DFT results

Task: estimate the B2GP-PLYP-D3(BJ)//ωB97X-D3(BJ) result for cleavage of the NbH₃–H bond in gas-phase NbH₄ (remark: not checked against measurements; a structure keeps a stray imaginary mode).
Answer: bond dissociation energy at 0 K 2.70 eV

Q: What does ωB97M-V/C-PCM//B3LYP-D4 with no outer waters give for the binding of Cl⁻ to [ZnCl(H₂O)₅]⁺ in water to give [ZnCl₂(H₂O)₂] and 3 H₂O (remark: the same calculation in ωB97M-V/SMD missed its lab check)?
A: The log10 of the binding constant at 25 °C is 6.1.

Q: What does r2SCAN+rVV10 give for a free-standing (001) slab of polar orthorhombic (Pca21) ZrO₂ with 6 cation layers (polar direction [001], H₂O taken up on top and bottom (2 each per 27 Å² cell), faces identified by the polarization of the freshly cut slab) (remark: not checked against measurements; the film left that phase as it relaxed, and what it became depends on the search)?
A: The excess energy per surface area (mean of both faces, relative to the crystal and free H2O at 0 K) is -0.135 J/m² and the energy relative to the bulk monoclinic (P21/c) phase and free H2O at 0 K is -2.8 meV per cation.

Task: estimate the PBEsol on r2SCAN geometries result for the I2 stacking fault on (0001) in AlN (P63mc) (under 3% compressive strain along the plane's normal, counting the work against that constant stress) (remark: not checked against measurements).
Answer: fault energy 305 mJ/m²

Q: What does rev-vdW-DF2 give for the elementary step *Al(N(CH₃)₂)Cl₂ → *Al(N(CH₃)₂)Cl + *Cl on NiAl(110) (Al/Ni-terminated)?
A: The Al-Cl distance in the transition state (breaking bond) is 3.25 Å, the magnitude of the transition state's imaginary frequency (rigid slab) is 27 cm-1, the net Bader charge on the adsorbate in the transition state is -0.55 e and the zero-point correction to the forward barrier is -0.02 eV.

Q: What does HSE06 give for the Fe_Si defect in beta-Si₃N₄ (charge -1, spin 5/2, about Cs symmetry, nucleus: Si with 4 N at 1.69 to 1.75 Å, 3.11 Å from the atom with the most spin, mean of 2 alike) (remark: the isotropic part lacks core polarization)?
A: The principal ²⁹Si hyperfine value (smallest in size) is -1.34 MHz, the principal ²⁹Si hyperfine value (middle in size) is -1.82 MHz and the principal ²⁹Si hyperfine value (largest in size) is -3.15 MHz.

Q: What does optB86b-vdW on r2SCAN geometries give for W in solid solution in HfN (Fm3̄m, cubic) (Δμi ≤ 0 and vacancy E_f ≥ 0 as the only bounds on the rich limits, no limits from other compounds) (remark: not checked against measurements)?
A: The equilibrium activation energy of diffusion as an interstitial, from its most stable site (Hf-rich) is 9.92 eV and the equilibrium activation energy of diffusion as an interstitial, from its most stable site (N-rich) is 11.58 eV.

Task: estimate the r2SCAN+rVV10 result for the 4-cation-layer free-standing (100) slab of NaCl-type GaN (Fm-3m) (adsorbate-free) (remark: the same calculation in HSE06 missed its lab check; the k-mesh can miss a band edge).
Answer: ionisation energy (from the bulk band edge, mean of both faces) 4.78 eV

Task: estimate the B3LYP-D4/C-PCM result for the third transition state for Si–N bond cleavage by aqueous OH⁻ in the silicon nitride cluster model Si(NH₂)₂F-NHSiH₃ (3 further explicit waters, etchant at 1 mol/L, associative path; at this point: Si-N breaks and H transfer).
Answer: Si-N distance (bond to the leaving group) 2.368 Å and magnitude of the imaginary frequency 143 cm-1

Task: estimate the PBEsol result for polar orthorhombic (Pca21) ZrO2 with Ba on 3.12% of the cation sites and compensating vacancies on 1.56% of the O sites ((001) film at +3% biaxial strain, one quasi-random Zr31BaO63 cell) (remark: not checked against measurements).
Answer: lattice constant a 5.434 Å, lattice constant b 5.204 Å and lattice constant c 5.015 Å

Q: What does RPBE//r2SCAN+rVV10 give for hydroxyl-terminated monoclinic-phase HfO₂(001) carrying 7.6 bridging OH groups per nm², after 1.9 OH groups per nm² were each replaced by one Br (surface unit cell of 1.05 nm²)?
A: The shift of the vacuum level from the unmodified surface (against the potential deep in the slab) is 0.54 eV.

Q: What does r2SCAN-D4//ωB97X-D3(BJ) give for cleavage of the Mo(CO)₅–Cl bond in gas-phase MoCl(CO)₅ (remark: not checked against measurements)?
A: The bond dissociation energy at 0 K is 2.57 eV.

Task: estimate the optB86b-vdW on r2SCAN geometries result for copper diffusion via vacancies in CoSi₂ (Fm3̄m, cubic) (occupying the Si lattice site, associated with a missing Si atom) (remark: the same calculation in r2SCAN missed its lab check; a structure wasn't relaxed in its final electronic state).
Answer: activation energy of diffusion at a fixed vacancy concentration 1.24 eV

Task: estimate the r2SCAN+rVV10 result for the band of the O-H stretch of hydrogen-bonded OH bonded to Si (one mode per cell) at the reacting site after the step O-H* + RuCp2 → O-Ru(C5H5)* + CpH on α-cristobalite SiO₂(101) with a single-silanol density of 4.9 nm⁻² (1.6 nm² supercell) (remark: the product may have lower forms).
Answer: mean length of the stretching bonds 0.977 Å, Cartesian force constant between the bond's two atoms (along the bond) 43.5 eV/Å² and hydrogen-bond length from H to O 2.10 Å

Q: What does ωB97M-V/SMD//B3LYP-D4 with no outer waters give for the aqueous conversion of [FeCl3(OH)]⁻ (tetrahedral, sextet) to [FeCl3(OH)(H2O)]⁻ (trigonal bipyramidal, sextet) (reaction balanced with liquid water) (remark: not checked against measurements)?
A: The standard Gibbs energy change at 25 °C is 18.2 kJ/mol.

Q: What does r2SCAN give for Rh on Ga's site in InGaZnO4 (P2/m) (with its cations ordered, in its lowest form at each charge) (remark: not checked against measurements)?
A: The transition level above valence band (+1/0) is 0.81 eV, the pressure coefficient of the transition level's height above the valence band (+1/0) is -5 meV/GPa and the pressure coefficient of the transition level's depth below the conduction band (+1/0) is 25 meV/GPa.